- α-NiMoO$_{4}$ (C2/m, monoclinic): HSE06 calculated bandgap 4.18 eV; vs experiment: band gap 2.0 eV
- orthorhombic CH$_{2}$ClI (Pna2$_{1}$, orthorhombic), ε$_{biax}$ = -0.5% in the (001) plane: PBE0 calculated bandgap 5.35 eV
- orthorhombic magnesium titanium oxide MgTi$_{2}$O$_{4}$ (Cmcm, orthorhombic), ε$_{biax}$ = +1.5% in the (001) plane: PET-OMAD-S (machine-learned potential) strain energy 5.085 meV per atom, mean in-plane stress σ$_{∥}$ (positive = tensile) 5.638 GPa
- tetragonal intermetallic Ba$_{2}$Mg$_{4}$PbSn$_{3}$ (P$\bar{4}$m2, tetragonal): r²SCAN ΔE$_{f}$ -0.56 eV atom⁻¹
- cubic Ag$_{3}$NO$_{4}$ (P$\bar{4}$3m, cubic): MACE-MPA-0 (machine-learned potential) polycrystalline P-wave velocity 3.424 km s⁻¹, polycrystalline transverse sound velocity 0.805 km s⁻¹, θ$_{D}$ from elastic constants 114.7 K
- Li2IrBr2Cl4 (P-1), +2% biaxial strain in the (001) plane, other dimensions held: r²SCAN+D3(BJ) average nearest-neighbour interatomic distance 2.404 angstrom, smallest first-neighbour distance of bromine 2.461 angstrom, maximum distance from Br to its first-shell neighbors 2.773 angstrom
- tetragonal intermetallic TiTa$_{4}$Co$_{5}$ (P4/mmm, tetragonal): PET-OMat-S (machine-learned potential) ΔE$_{f}$ -0.18 eV atom⁻¹
- monoclinic intermetallic Mn$_{2}$W$_{5}$ (C2/m, monoclinic): MACE-MPA-0 (machine-learned potential) average volume per atom 14.9 A^3/atom
- tetragonal Cu$_{2}$CoGeTe$_{4}$ (I$\bar{4}$2m, tetragonal): PBEsol (remark: not the ground state) DOS near E$_{F}$ (about ±0.2 eV) 0.661 states/eV per atom, spin polarization P close to the Fermi level -25.72 %, maximum local spin moment 1.250 μ_B
- trigonal intermetallic Ta$_{5}$Nb (P$\bar{3}$m1, trigonal), uniaxially strained by +1.5% along [0001]: SevenNet-l3i5 (machine-learned potential) strain energy 0.509 meV per atom, tension-positive uniaxial stress 0.632 GPa
- wurtzite MnS, P = 1 GPa: PBEsol (remark: not the ground state) ΔV/V$_{0}$ -2.198 %
- KBa2BiO5 (Immm), -1.5% biaxial strain in the (010) plane, other dimensions held: PBEsol strain energy 5.643 meV per atom, mean in-plane stress σ$_{∥}$ (positive = tensile) -3.358 GPa
- trigonal InAl$_{3}$N$_{3}$Sb (P3m1, trigonal): HSE06 DOS near E$_{F}$ (about ±0.2 eV) 0.117 states/eV per atom
- tetragonal Ba$_{3}$ZnAs$_{2}$O (P4/mmm, tetragonal), P = 2 GPa: r²SCAN electron effective mass 0.45 m₀
- triclinic C$_{30}$H$_{16}$N$_{9}$ (P$\bar{1}$, triclinic), P = 2 GPa: LDA maximum local spin moment 0.000 μ_B
- orthorhombic intermetallic RhSn$_{2}$ (Cmce, orthorhombic): SCAN calculated bandgap 0.00 eV; vs experiment: RhSn2 (C16, I4/mcm): band gap 0 eV (a metal, no gap)
- Sc3S (Cmcm), -1.5% uniaxial strain along [010]: r²SCAN calculated bandgap 0.00 eV
- Na2SrBe2F8 (R-3m), +1.2% shear strain between [11-20] and [1-100]: PBEsol electron effective mass 0.55 m₀
- trigonal Ge$_{4}$Si$_{7}$C (P3m1, trigonal): LDA average volume per atom 18.8 A^3/atom
- orthorhombic cobalt germanide Co$_{2}$Ge (Pnma, orthorhombic), uniaxially strained by -0.8% along [010]: PBEsol DOS near E$_{F}$ (about ±0.4 eV) 1.092 states/eV per atom, spin polarization P close to the Fermi level -20.70 %, maximum local spin moment 0.594 μ_B, strain energy 0.543 meV per atom, tension-positive uniaxial stress -1.839 GPa
- monoclinic intermetallic Mn$_{3}$Pt$_{7}$ (C2/m, monoclinic), uniaxially strained by -1% along [010]: PBEsol calculated bandgap 0.00 eV
- orthorhombic zirconium niobium rhenium sulfide Zr$_{2}$NbReS$_{8}$ (Imm2, orthorhombic), uniaxially strained by +1.5% along [001]: r²SCAN+D3(BJ) lattice parameter a 3.355 angstrom, b 24.56 angstrom, lattice parameter c 5.941 angstrom, crystallographic density D$_{x}$ 4.871 g cm⁻³, average nearest-neighbour interatomic distance 2.473 angstrom, smallest first-neighbour distance of niobium 2.499 angstrom
- trigonal SnHg$_{2}$STe$_{2}$ (P$\bar{3}$m1, trigonal): PBEsol DOS near E$_{F}$ (about ±0.2 eV) 0.285 states/eV per atom
- trigonal cadmium mercury zinc telluride Cd$_{3}$Hg$_{2}$ZnTe$_{6}$ (P3m1, trigonal), ε$_{biax}$ = +0.8% in the (0001) plane: PBEsol (remark: doubtful: the gap is so narrow that the bands may be crossed or inverted) calculated bandgap 0.05 eV